Simulation summary

| crystal | space group | system | theory | mean density of states in a window of roughly ±0.4 eV centred on EF [states/eV per atom] |
|---|---|---|---|---|
| YTi2Al4 | I4/mmm | neutral Ti vacancy, 28-atom cell | r2SCAN meta-GGA | 0.834 |
| Y2Pt3CuGe4 | P-4m2, #115 | neutral Y antisite on the Pt site (5-fold site), supercell of 30 atoms | optB88-vdW | 0.404 |
| Mg2LaSi2 | I4/mmm, #139 | As on the Si site, 6.25% As-doped | DFT (PBEsol) | 0.419 |
| NaSi3Ge3 | Cmc2_1, #36 | - | HSE06 hybrid DFT | 0.207 |